{"formula": "clean (110) surface of tungsten", "case": "HfCl4 adsorbed on a full inhibitor layer of acetone (bound by acetone → C3H5O* + ½ H2; 4.7 per nm²), less one molecule per cell,, 10 Pa gas pressure, 1.48 nm² cell", "xc": "transition-state theory on r²SCAN+rVV10", "remark": "not checked against measurements; with estimated vibrations", "log₁₀ of the equilibrium fractional surface coverage of the undissociated molecule at 250 °C, reactions excluded": -6.9}
{"formula": "clean (110) surface of molybdenum", "case": "reaction C2H5* → C2H4 + H* at a full inhibitor layer of iodoethane (bound by EtI → C2H5* + I*; 2.6 per nm²), 1.54 nm² surface unit cell", "xc": "transition-state theory on optB88-vdW//r²SCAN+rVV10", "remark": "r2SCAN+rVV10 missed its lab check on layers' densities and losses", "Arrhenius E_a,fwd at 250 °C [eV]": 0.24, "lg(k_forward/s⁻¹) at 250 °C": 10.9, "log10(k_rev/s⁻¹) at 250 °C": 10.6, "Arrhenius activation energy for product desorption into the gas phase at 250 °C [eV]": 0.96, "log10 k_des (k_des in s⁻¹) for the gaseous product at 250 °C": 8.1}
{"formula": "clean (111) surface of copper", "case": "tris(dimethylamino)silane adsorbed on a full inhibitor layer of aniline (bound by aniline → C6H6N* + ½ H2; 5.4 per nm²), 1.48 nm² surface unit cell", "xc": "r²SCAN+rVV10", "d_min(H_molecule–H_inhibitor) [Å]": 2.14, "height of the precursor's Si relative to the undisturbed layer's topmost non-H atom [Å]": 4.0, "total Bader charge of the adsorbed molecule [e]": 0.00}
{"formula": "clean (0001) surface of ruthenium", "case": "reaction [C3H5O]* + HfCl4 → Cl* + [C3H5O]HfCl3* at a full inhibitor layer of acetone (bound by acetone → C3H5O* + ½ H2; 4.4 per nm²), 1.57 nm² surface unit cell", "xc": "optB88-vdW//r²SCAN+rVV10", "remark": "not checked against measurements", "energy change of reaction from isolated reactants to adsorbed products [eV]": -1.10}
{"formula": "Cu2O(100) with 5.6 bridging OH per nm² (a model of copper's native oxide), carrying the product of O-H* + MoO2(acac)2 → O-MoO2(acac)* + Hacac", "case": "reaction MoO2(acac)* + H2 → MoHO2* + Hacac, 1.43 nm² surface unit cell", "xc": "r²SCAN+rVV10", "remark": "not checked against measurements; the precursor's own reaction is doubtful", "ΔE‡ (from the adsorbed state) [eV]": 1.19, "TS energy relative to separated reactants [eV]": 1.08, "energy change of reaction from isolated reactants to adsorbed products [eV]": 0.59, "reaction energy to the fully separated products, referenced to the separated reactants [eV]": 1.54, "desorption energy E_des of the gas-phase product [eV]": 0.95}
{"formula": "TiN(111) capped with a complete F layer in place of the next N layer", "case": "reaction F* + Hf(NMe2)4 → NMe2* + HfF(NMe2)3 (Hf(NMe2)4 = tetrakis(dimethylamido)hafnium), 10 Pa gas pressure, 0.93 nm² cell", "xc": "transition-state theory on rev-vdW-DF2//r²SCAN+rVV10", "remark": "this method missed its lab check on sticking probabilities; crowded by its periodic images; the saddle may be that of another motion", "Arrhenius activation energy referenced to the adsorbed state at 250 °C [eV]": 1.80, "log k (base 10, k in s⁻¹) for the surface reaction from the adsorbed state at 250 °C": -6.7, "log10 of the reactive sticking coefficient at 250 °C": -22.3}
{"formula": "non-crystalline HfO2 with 6.7 surface OH groups per square nanometer", "case": "reaction [C2H4S2]H* + HfCl4 → [C2H4S2]HfCl3* + HCl at a full inhibitor layer of 1,2-ethanedithiol (bound by ethanedithiol + OH* → C2H5S2* + H2O; 3.3 per nm²), less one molecule per cell,, 10 Pa gas pressure, 1.19 nm² cell", "xc": "transition-state theory on rev-vdW-DF2//r²SCAN+rVV10", "remark": "not checked against measurements; one patch of a glass that a learned potential made; with estimated vibrations", "log10 of the site-normalized net reaction rate in s⁻¹ at 150 °C, with competing channels neglected": 0.0, "log10 of the site-normalized net reaction rate in s⁻¹ at 250 °C, with competing channels neglected": 0.1, "log10 of the site-normalized net reaction rate in s⁻¹ at 350 °C, with competing channels neglected": 0.1}
{"formula": "non-crystalline SiO2 with 4.1 surface OH groups per square nanometer", "case": "reaction Ru(tmm)(CO)3 → Ru(tmm)(CO)2* + CO (Ru(tmm)(CO)3 = tricarbonyl(trimethylenemethane)ruthenium) at a full inhibitor layer of (dimethylamino)dimethyl(octyl)silane (bound by SiMe2(nOct)(NMe2) + H* → SiC10H23* + C2H7N; 2.8 per nm²), 10 Pa gas pressure, 1.45 nm² cell", "xc": "transition-state theory on ωB97M-V//r²SCAN+rVV10", "remark": "not checked against measurements; from a constrained structure, not a true saddle; one patch of a glass that a learned potential made; the final products' energy is unknown; the slab has a lower form; with estimated vibrations", "log10 of the site-normalized net reaction rate in s⁻¹ at 150 °C, with competing channels neglected": -38.2, "log10 of the site-normalized net reaction rate in s⁻¹ at 250 °C, with competing channels neglected": -31.2, "log10 of the site-normalized net reaction rate in s⁻¹ at 350 °C, with competing channels neglected": -26.5}
{"formula": "Si0.5Ge0.5(100)-(2×1):H (1 H per dimer atom)", "case": "reaction Si-H* + MoOCl4 → Si-Cl* + MoHOCl3, 1.22 nm² surface unit cell", "xc": "optB88-vdW//r²SCAN+rVV10", "remark": "not checked against measurements; one random arrangement of the alloy", "energy change of reaction from isolated reactants to adsorbed products [eV]": -0.56, "reaction energy to the fully separated products, referenced to the separated reactants [eV]": -0.21, "desorption energy E_des of the gas-phase product [eV]": 0.35}
{"formula": "GaN(0001), with OH on three in four of the top Ga atoms and H2O on the rest", "case": "Mo(CO)6 adsorbed, 1.05 nm² cell", "xc": "transition-state theory on ωB97M-V//r²SCAN+rVV10", "remark": "not checked against measurements; the polar slab has an unscreened field; the slab has a lower form", "log10(k_des/s⁻¹) for molecular desorption at 150 °C": 12.8}
{"formula": "hydroxylated rutile SnO2(110), with 4.7 terminal OH and 4.7 bridging OH per nm²", "case": "reaction O-H* + MoCl5 → O-MoCl4* + HCl, 1.29 nm² cell", "xc": "r²SCAN+rVV10", "remark": "this method missed its lab check on barriers; other bonds change too; sensitive to the slab's thickness; the saddle may be that of another motion", "TS energy relative to separated reactants [eV]": -1.19}
{"formula": "amorphous MoO3 with an OH density of 4.1 nm⁻², as a model of native Mo oxide", "case": "tetrakis(dimethylamido)hafnium adsorbed on a full inhibitor layer of butylphosphonic acid (bound by BuPO3H2 + OH* → PC4H10O3* + H2O; 3.4 per nm²), less one molecule per cell,, 1.46 nm² surface unit cell", "xc": "rev-vdW-DF2//r²SCAN+rVV10", "remark": "not checked against measurements; its electronic state is in doubt; may be too low, as electrons probably enter the slab's coarsely sampled conduction band; one patch of a glass that a learned potential made; the reference layer relaxed to a lower form", "adsorption energy of the intact molecule, negative when bound [eV]": -1.58}